the gas-phase reaction cyclo[C(CCH)CHCHCHCHCH] → cyclo[C(CCH)CHCCHCHCH] + H was studied in optB88-vdW//PBE0-D3(BJ), where its enthalpy of reaction at 298 K equals 461.5 kJ mol⁻¹. an isolated neutral Nb–Ag atom pair (lowest potential curve found, separated-atom asymptote set to zero) was studied in scalar-relativistic ωB97M-V (remark: not checked against measurements), where its interaction energy at a separation of 0.3 Å equals 11305.0 eV, its interaction energy at a separation of 0.35 Å equals 7768.3 eV, its interaction energy at a separation of 0.4 Å equals 5382.6 eV, its interaction energy at a separation of 0.45 Å equals 3806.2 eV, its interaction energy at a separation of 0.5 Å equals 2783.9 eV and its interaction energy at a separation of 0.6 Å equals 1594.9 eV. An O atom (bonded to 1 In and 2 Ga; 4.00 Å from the defect) at an O vacancy holding one H (charge -1; as H on metal; the missing O was bonded to 4 Ga; nearest metals Ga at 1.7 Å, Ga at 2.0 Å, Ga at 2.2 Å, Ga at 2.2 Å and Ga at 3.3 Å) in a-In-Ga-O (cation ratio In:Ga = 1:2) was studied in r2SCAN (remark: such values missed their lab check; a learned potential made the glass; it may ionize in a larger cell; metals trap two of the electrons, and in HSE06 such forms are almost never as stable as charge +1), where its ¹⁷O quadrupole coupling constant (C_Q) equals 4.28 MHz and its electric field gradient asymmetry parameter equals 0.55. The Al_N defect in 2H-AlN (charge state +2) was studied in r2SCAN (remark: such values missed their lab check, which had only other elements), where its initial-state Al 2p core-level shift ΔEB with respect to the perfect crystal for the atom at 0.5 Å from the defect centre equals 1.00 eV, its initial-state Al 2p core-level shift ΔEB with respect to the perfect crystal for the atom at 2.2 Å from the defect centre equals 0.72 eV, its initial-state Al 2p core-level binding-energy shift relative to the perfect crystal (single atom 2.3 Å from the defect center, lower value of the 2 inequivalent sites at that distance) equals 0.88 eV, its initial-state ΔEB(Al 2p) w.r.t. perfect crystal (one atom at r = 2.3 Å from defect center, higher-valued of 2 site types at this r) equals 1.28 eV, its initial-state Al 2p core-level shift ΔEB with respect to the perfect crystal for the atom at 2.6 Å from the defect centre equals 1.44 eV and its initial-state Al 2p core-level shift ΔEB with respect to the perfect crystal for the atom at 3.2 Å from the defect centre equals 1.32 eV. Within transition-state theory on rev-vdW-DF2//r2SCAN+rVV10, the reaction MoO2Cl2 → MoO2Cl2(Cl)* (in which the surface's Si-Cl bond parts, with what it took from the surface in brackets) on Si(100)-(2×1) with Cl-Si-Si-Cl surface dimers (one Cl per dimer atom) (cell footprint 1.18 nm², gas pressure set to 10 Pa) (remark: this method missed its lab check on sticking probabilities; the product can fall back, so it assumes a further step that takes 1 s) is found to have a lg(r_net / s⁻¹) per site, competing pathways excluded, T = 150 °C of -10.4, a lg(r_net / s⁻¹) per site, competing pathways excluded, T = 250 °C of -11.1, a lg(r_net / s⁻¹) per site, competing pathways excluded, T = 350 °C of -11.6 and a lg(r_net / s⁻¹) per site, competing pathways excluded, T = 450 °C of -11.9. The removal of one surface atom as Rh(g) on Rh(111) surface carrying 1.3 adsorbed hydrogen atoms per nm², with no termination before adsorption (0.75 nm² surface cell) was studied in rev-vdW-DF2//r2SCAN+rVV10 (remark: not checked against measurements; an upper bound; its electronic state is in doubt; r2SCAN+rVV10's magnetism here may be an artefact), where its removal energy at the easiest site found, with any ligands taken from the surface equals 7.40 eV. one Ar atom on free-standing graphene with a divacancy whose 4 rim atoms are replaced by O (at the transition state for passing through) was studied in r2SCAN+rVV10, where its maximum atomic displacement Δr_max within the membrane equals 1.04 Å, its strain energy of the sheet equals 3.14 eV and its total spin moment Ms equals 0.00 μB. Within r2SCAN+rVV10//rev-vdW-DF2, cyclo[CH2CH2CH2CH2CH2CH2CH2CH2]* → cyclo[CH2CH2CH2CH2CH2CH2CH2CH]* + H* on Cu(111) (remark: not checked against measurements) is found to have a ΔrE for separately adsorbed species of 0.87 eV. dissociative electron ionisation of isolated TeH(NCO) (products: TeH, NCO⁺, 2 e⁻) was studied in ωB97M-V//ωB97X-D3(BJ) (remark: not checked against measurements), where its 0 K thermochemical threshold energy equals 14.02 eV. An O atom (bonded to 2 In, 1 Ga and 1 Zn; 3.79 Å from the defect) at an O vacancy holding one H (charge -1; as H on metal; the missing O was bonded to 1 In and 2 Zn; nearest metals Zn at 1.9 Å, Zn at 2.2 Å, In at 2.4 Å, In at 2.8 Å and Zn at 3.1 Å) in amorphous InGaZnO_x (In/Ga/Zn molar ratio 2/1/3) was studied in r2SCAN (remark: such values missed their lab check; a learned potential made the glass; it may ionize in a larger cell; metals trap two of the electrons, and in HSE06 such forms are almost never as stable as charge +1), where its ¹⁷O quadrupole coupling constant (C_Q) equals 3.34 MHz and its electric field gradient asymmetry parameter equals 0.71. Within HSE06, Nb on Hf's site in HfO2 in P42/nmc (remark: this method missed its lab check on levels) is found to have a PL FWHM (300 K, hole capture, initial charge 0) of 0.71 eV. Within CCSD(T)//ωB97X-D3(BJ), the gas-phase dissociative ionization e⁻ + Se(iPr)Cl → Se(iPr) + Cl⁺ + 2 e⁻ (remark: not checked against measurements) is found to have a 0 K thermochemical threshold energy of 15.57 eV. Within r2SCAN+rVV10, anatase TiO2 with 1 Y for Ti and 1 Sb for Ti in 8 formula units (lowest arrangement found, stress-free, space group P1, the ideal anatase cell's axes a ≤ b) (remark: not checked against measurements) is found to have a lattice parameter a of 3.785 Å, a lattice parameter b of 3.840 Å, a cell parameter along the c axis of 10.113 Å, a cell volume divided by the number of formula units of 36.76 Å^3 and a maximum lattice angle deviation from 90° of 0.5 deg. Within B2GP-PLYP-D3(BJ)//ωB97X-D3(BJ), the Cl-loss channel forming MoFCl⁻ in DEA to gaseous MoFCl2 (remark: not checked against measurements) is found to have a 0 K thermochemical threshold energy of 2.19 eV. dissociative ionization of gaseous RuI2(CO)2 to RuI2(CO)⁺ + CO + 2e⁻ by electron impact was studied in B2GP-PLYP-D3(BJ)//ωB97X-D3(BJ) (remark: not checked against measurements; a ground state's spin is unsure), where its 0 K thermochemical threshold energy equals 10.33 eV. Mo(NH2)Cl* → Mo(NH2)* + Cl* on the Mo/N-terminated β-Mo2N(001) surface was studied in r2SCAN+rVV10//rev-vdW-DF2 (remark: the same calculation in rev-vdW-DF2 missed its lab check; the program warned about an electronic state), where its forward activation barrier from the adsorbed reactant equals 0.66 eV.